Calculated properties

dissociation of adsorbed CH3NC(CH3)O into adsorbed CH3NC(CH2)O and H on Ru(10-11); RPBE//rev-vdW-DF2; activation barrier relative to the adsorbed reactant: 0.61 eV
gas-phase reaction SiI3OCH3 → SiHI3 + HCHO; r2SCAN-D4//PBE0-D3(BJ) (remark: not checked against measurements); enthalpy of reaction at 298 K: 197.8 kJ mol⁻¹
free-standing (101) slab of polar orthorhombic (Pca21) Hf0.5Zr0.5O2 with 8 cation layers, polar axis: c, ordering: alternate Hf and Zr planes, adsorbate loading per face: 1 H2O per 37 Å²; r2SCAN+rVV10 (remark: not checked against measurements; it may have no barrier to the lower form; only metastable); d_7,8 (cation layers numbered from the P+ surface): 1.691 Å
low-density non-crystalline InGaZnO4 (mass density 5.24 g/cm³), O atom (of a hydroxyl; neighbours Ga at 1.93 Å (which has 4 O), In at 2.36 Å (6 O), Zn at 2.44 Å (5 O); H at 0.967 Å; 0.97 Å from the defect) at interstitial H (charge +1; as a hydroxyl; nearest metals Ga at 2.5 Å, Zn at 2.7 Å, In at 2.9 Å, Ga at 3.0 Å and In at 3.0 Å); DFT-r2SCAN (remark: such values missed their lab check; a learned potential made the glass); C_Q (e²qQ/h) of ¹⁷O: -6.76 MHz; asymmetry parameter η of the electric field gradient tensor: 0.29